Computed values

Co4 Cu3 Ni1 (Immm, orthorhombic) was studied in r2SCAN, where its net spin moment equals 0.99 μB/atom.